First-principles data

| Compound | Space group | System | Method | Remark | Result |
|---|---|---|---|---|---|
| tetragonal AlGa₂As₃ | I4̄m2 | -1.2% biaxial strain in the (001) plane | GFN1-xTB (tight binding) | - | lowest optical-branch frequency at the BZ center (negative for an imaginary mode) 56.80 cm^-1 |
| tetragonal Bi₂Sc₂TeSe | P4mm | - | PET-OMAD-S (machine-learned potential) | - | lowest optical-branch frequency at the BZ center (negative for an imaginary mode) 21.56 cm^-1 |
| NiPd3InSb | P3m1 | - | MACE-MPA-0 (machine-learned potential) | - | lowest optical-branch frequency at the BZ center (negative for an imaginary mode) 39.44 cm^-1 |
| La5Cu4Al | P4/mmm | - | PBEsol | - | lowest optical-branch frequency at the BZ center (negative for an imaginary mode) 32.49 cm^-1 |
| Zr4PbC2Se | P-6m2 | - | PBEsol | - | lowest optical-branch frequency at the BZ center (negative for an imaginary mode) 53.83 cm^-1 |
| rhombohedral Cu₃KRb₂As₂ | R3̄m | - | PBEsol | - | lowest optical-branch frequency at the BZ center (negative for an imaginary mode) 47.35 cm^-1; average high-frequency dielectric constant 7.411; strong-absorption edge at α = 10 × 10⁴ cm⁻¹ 1.720 eV; reflectance R at λ = 589 nm 35.41 %; n(589 nm) 3.436; k at 589 nm 1.264 |
| orthorhombic GaBPAs | Pmm2 | - | PET-OMat-S (machine-learned potential) | - | lowest optical-branch frequency at the BZ center (negative for an imaginary mode) 129.9 cm^-1 |
| hexagonal Ir₆Ge₂Si | P6̄2m | - | PET-OMat-S (machine-learned potential) | - | lowest optical-branch frequency at the BZ center (negative for an imaginary mode) -44.43 cm^-1 |
| hexagonal HgAuTi₄C₂ | P6̄m2 | - | PET-OMAD-S (machine-learned potential) | - | lowest optical-branch frequency at the BZ center (negative for an imaginary mode) 52.99 cm^-1 |
| tetragonal GaIn₂PSb₂ | I4̄m2 | - | PBEsol | - | lowest optical-branch frequency at the BZ center (negative for an imaginary mode) 41.35 cm^-1 |
| Li2GeTe3 | Imm2 | - | PET-OMat-S (machine-learned potential) | - | lowest optical-branch frequency at the BZ center (negative for an imaginary mode) 32.65 cm^-1 |
| cubic Al₂Si₂O₇ | Fd3̄m | on the lattice of Sc2Si2O7 | PBEsol | - | lowest optical-branch frequency at the BZ center (negative for an imaginary mode) -230.5 cm^-1 |
| orthorhombic C₁₄H₈ClNO₂ | P2₁2₁2₁ | - | rVV10 | - | lowest optical-branch frequency at the BZ center (negative for an imaginary mode) 20.86 cm^-1 |
| tetragonal GaNiHf₄ | P4/mcc | - | PBEsol | - | lowest optical-branch frequency at the BZ center (negative for an imaginary mode) 71.05 cm^-1 |
| monoclinic ScCsH₂P₂O₈ | P2₁/c | +1.5% uniaxial strain along [100] | PBEsol | - | lowest optical-branch frequency at the BZ center (negative for an imaginary mode) 33.42 cm^-1; average high-frequency dielectric constant 2.920; long-wavelength index of refraction (isotropic average) 1.709 |
| cubic Sn₃Y | - | - | MACE-MPA-0 (machine-learned potential) | - | lowest optical-branch frequency at the BZ center (negative for an imaginary mode) 62.76 cm^-1 |
| rhombohedral Zn₂Hg₃Te₅ | R3m | - | Stillinger-Weber (force field) | - | lowest optical-branch frequency at the BZ center (negative for an imaginary mode) 22.94 cm^-1 |
| cubic PdMnFe₂ | Fm3̄m | - | PBEsol | - | lowest optical-branch frequency at the BZ center (negative for an imaginary mode) 211.9 cm^-1 |
| monoclinic BiSnIn₃ | P2₁/m | - | PBEsol | - | lowest optical-branch frequency at the BZ center (negative for an imaginary mode) 19.73 cm^-1 |
| tetragonal MoSiC₂ | P4̄m2 | - | SevenNet-0 (machine-learned potential) | - | lowest optical-branch frequency at the BZ center (negative for an imaginary mode) 160.5 cm^-1 |
| trigonal In₃Cu₃Pd₄Ni₂ | P3m1 | - | SevenNet-l3i5 (machine-learned potential) | - | lowest optical-branch frequency at the BZ center (negative for an imaginary mode) 21.09 cm^-1 |
| TiRh2Al5 | Cm | - | SevenNet-l3i5 (machine-learned potential) | - | lowest optical-branch frequency at the BZ center (negative for an imaginary mode) 76.68 cm^-1 |
| Ba2SnO4 | Fddd | - | MACE-MPA-0 (machine-learned potential) | - | lowest optical-branch frequency at the BZ center (negative for an imaginary mode) 49.49 cm^-1 |
| tetragonal Pd₄ScCa₂Ge₃ | P4̄m2 | - | HSE06 | - | lowest optical-branch frequency at the BZ center (negative for an imaginary mode) 49.80 cm^-1 |
| Nb5Mn4Ni | P4/mmm | - | PET-OMat-S (machine-learned potential) | - | lowest optical-branch frequency at the BZ center (negative for an imaginary mode) 50.98 cm^-1 |
| Al5AsSb4 | I-4 | - | PBEsol | - | lowest optical-branch frequency at the BZ center (negative for an imaginary mode) 79.03 cm^-1; average high-frequency dielectric constant 11.68; long-wavelength index of refraction (isotropic average) 3.417 |
| rhombohedral RhMgCa₂O₆ | R3̄ | - | SevenNet-l3i5 (machine-learned potential) | - | lowest optical-branch frequency at the BZ center (negative for an imaginary mode) -57.35 cm^-1 |
| orthorhombic Zn₂SrO₃ | Immm | - | HSEsol | - | lowest optical-branch frequency at the BZ center (negative for an imaginary mode) 97.95 cm^-1 |
| Y2Hf2Rh3 | R-3m | - | SevenNet-0 (machine-learned potential) | - | lowest optical-branch frequency at the BZ center (negative for an imaginary mode) 71.42 cm^-1 |
| cubic magnesium silicide | Fm3̄m | +2.4% uniaxial strain along [111], other dimensions held | PBEsol+D3(BJ) | - | lowest optical-branch frequency at the BZ center (negative for an imaginary mode) 274.2 cm^-1 |
| Sc4AuAg2Cd | R-3m | - | HSE06 | - | lowest optical-branch frequency at the BZ center (negative for an imaginary mode) 40.84 cm^-1 |
| orthorhombic Pd₄TiMg | Cmmm | - | SevenNet-0 (machine-learned potential) | doubtful: it relaxed to a cell whose proportions differ from the given one's by over 8% | lowest optical-branch frequency at the BZ center (negative for an imaginary mode) -32.73 cm^-1 |